DFT results

hexagonal GeO$_{2}$, aluminum substitutional on germanium neighboring a fluorine substitutional on oxygen, charge -1, spin 1/2, about C1 symmetry, nucleus: O with 2 Ge at 1.73 to 1.79 Å, 1.79 Å from the atom with the most spin, the higher in isotropic coupling's size of 2 such
functional: HSE06 hybrid DFT
remark: this charge is never the stable one
¹⁷O HFC principal value A$_{ii}$ (lowest in magnitude): -77.2 MHz
intermediate-magnitude principal value of the ¹⁷O hyperfine tensor: -78.3 MHz
principal component of A(¹⁷O) with the largest absolute value: -145 MHz
core contribution to the ¹⁷O Fermi contact term: 17.5 MHz

tetragonal rutile SnO$_{2}$, nitrogen substitutional on oxygen neighboring a nitrogen substitutional on oxygen, charge +1, spin 1/2, about C1 symmetry, nucleus: O with 3 Sn at 2.06 Å, 3.73 Å from the atom with the most spin
functional: HSE06 hybrid DFT
remark: this charge is never the stable one
¹⁷O HFC principal value A$_{ii}$ (lowest in magnitude): -4.84 MHz
intermediate-magnitude principal value of the ¹⁷O hyperfine tensor: -4.99 MHz
principal component of A(¹⁷O) with the largest absolute value: -13.7 MHz
core contribution to the ¹⁷O Fermi contact term: 2.25 MHz

sapphire (Al$_{2}$O$_{3}$), nickel interstitial, charge +1, spin 1/2, about Ci symmetry, nucleus: O with 4 Al at 1.88 to 2.05 Å and 1 Ni at 2.01 Å, 2.01 Å from the atom with the most spin, mean of 4 alike
functional: HSE06 hybrid DFT
¹⁷O HFC principal value A$_{ii}$ (lowest in magnitude): -22.8 MHz
intermediate-magnitude principal value of the ¹⁷O hyperfine tensor: -23.1 MHz
principal component of A(¹⁷O) with the largest absolute value: -42.0 MHz
core contribution to the ¹⁷O Fermi contact term: 3.82 MHz

β-Ga$_{2}$O$_{3}$ (space group C2/m, #12), magnesium substitutional on gallium neighboring interstitial gallium, charge +1, spin 1/2, on the Ga site with 6 O at a mean 2.00 Å, about C1 symmetry, nucleus: O with 2 Ga at 1.82 Å and 1 Mg at 2.05 Å, 2.92 Å from the atom with the most spin
functional: HSE06 hybrid DFT
remark: this charge is never the stable one
¹⁷O HFC principal value A$_{ii}$ (lowest in magnitude): -63.9 MHz
intermediate-magnitude principal value of the ¹⁷O hyperfine tensor: -64.3 MHz
principal component of A(¹⁷O) with the largest absolute value: -107 MHz
core contribution to the ¹⁷O Fermi contact term: 10.7 MHz

monoclinic HfO2 (space group P21/c), Y on Hf's site next to Zr on Hf's site, charge +1, spin 1, about C1 symmetry, nucleus: O with 2 Hf at 2.10 to 2.12 Å, 1 Y at 2.25 Å and 1 O at 2.27 Å, 2.65 Å from the atom with the most spin
functional: HSE06 hybrid DFT
¹⁷O HFC principal value A$_{ii}$ (lowest in magnitude): 6.27 MHz
intermediate-magnitude principal value of the ¹⁷O hyperfine tensor: 7.47 MHz
principal component of A(¹⁷O) with the largest absolute value: -109 MHz
core contribution to the ¹⁷O Fermi contact term: 33.0 MHz

wurtzite ZnO (space group P63mc), Te on O's site, charge +1, spin 1/2, about C1 symmetry, nucleus: O with 4 Zn at 1.95 to 2.01 Å, 3.18 Å from the atom with the most spin
functional: HSE06 hybrid DFT
¹⁷O HFC principal value A$_{ii}$ (lowest in magnitude): -13.8 MHz
intermediate-magnitude principal value of the ¹⁷O hyperfine tensor: -13.9 MHz
principal component of A(¹⁷O) with the largest absolute value: -56.5 MHz
core contribution to the ¹⁷O Fermi contact term: 12.1 MHz

m-ZrO$_{2}$, sulfur substitutional on oxygen, charge +3, spin 1/2, on the O site with 3 Zr at a mean 2.09 Å, about C1 symmetry, nucleus: O with 3 Zr at 2.06 to 2.17 Å, 2.54 Å from the atom with the most spin
functional: HSE06 hybrid DFT
remark: this charge is never the stable one
¹⁷O HFC principal value A$_{ii}$ (lowest in magnitude): -2.87 MHz
intermediate-magnitude principal value of the ¹⁷O hyperfine tensor: -3.07 MHz
principal component of A(¹⁷O) with the largest absolute value: -47.0 MHz
core contribution to the ¹⁷O Fermi contact term: 12.3 MHz

zircon (ZrSiO$_{4}$), fluorine substitutional on oxygen, charge 0, spin 1/2, about Cs symmetry, nucleus: O with 1 Si at 1.62 Å and 2 Zr at 2.12 to 2.19 Å, 2.12 Å from the atom with the most spin
functional: HSE06 hybrid DFT
remark: this charge is never the stable one
¹⁷O HFC principal value A$_{ii}$ (lowest in magnitude): 1.37 MHz
intermediate-magnitude principal value of the ¹⁷O hyperfine tensor: 5.60 MHz
principal component of A(¹⁷O) with the largest absolute value: 7.09 MHz
core contribution to the ¹⁷O Fermi contact term: 0.34 MHz

HfZrO$_{4}$ (space group Pc, #7), tungsten substitutional on hafnium neighboring interstitial oxygen, polar orthorhombic phase, Hf and Zr in alternate (001) planes, charge -1, spin 1/2, about C1 symmetry, nucleus: O with 1 W at 1.99 Å, 1 Hf at 2.11 Å and 1 Zr at 2.16 Å, part of the defect, 1.99 Å from the atom with the most spin
functional: HSE06 hybrid DFT
¹⁷O HFC principal value A$_{ii}$ (lowest in magnitude): 1.36 MHz
intermediate-magnitude principal value of the ¹⁷O hyperfine tensor: 4.29 MHz
principal component of A(¹⁷O) with the largest absolute value: -22.3 MHz
core contribution to the ¹⁷O Fermi contact term: 4.99 MHz

HfSiO4 (space group I41/amd), Fe on Hf's site, charge 0, spin 3, about C1 symmetry, nucleus: O with 1 Si at 1.64 Å, 1 Fe at 2.11 Å and 1 Hf at 2.24 Å, 2.11 Å from the atom with the most spin
functional: HSE06 hybrid DFT
remark: the ground state is unsure
¹⁷O HFC principal value A$_{ii}$ (lowest in magnitude): -9.32 MHz
intermediate-magnitude principal value of the ¹⁷O hyperfine tensor: -10.7 MHz
principal component of A(¹⁷O) with the largest absolute value: -14.1 MHz
core contribution to the ¹⁷O Fermi contact term: 1.87 MHz

low quartz (SiO$_{2}$), sulfur substitutional on oxygen neighboring an oxygen vacancy, charge +1, spin 1/2, about C1 symmetry, nucleus: O with 2 Si at 1.61 to 1.63 Å, 1.63 Å from the atom with the most spin
functional: HSE06 hybrid DFT
remark: this charge is never the stable one
¹⁷O HFC principal value A$_{ii}$ (lowest in magnitude): -23.5 MHz
intermediate-magnitude principal value of the ¹⁷O hyperfine tensor: -24.5 MHz
principal component of A(¹⁷O) with the largest absolute value: -59.3 MHz
core contribution to the ¹⁷O Fermi contact term: 8.92 MHz

periclase (MgO), boron substitutional on magnesium neighboring a fluorine substitutional on oxygen, charge +1, spin 1/2, about Cs symmetry, nucleus: O with 1 B at 1.53 Å and 5 Mg at 2.09 to 2.40 Å, 1.53 Å from the atom with the most spin, mean of 2 alike
functional: HSE06 hybrid DFT
¹⁷O HFC principal value A$_{ii}$ (lowest in magnitude): -62.5 MHz
intermediate-magnitude principal value of the ¹⁷O hyperfine tensor: -63.0 MHz
principal component of A(¹⁷O) with the largest absolute value: -84.8 MHz
core contribution to the ¹⁷O Fermi contact term: 3.89 MHz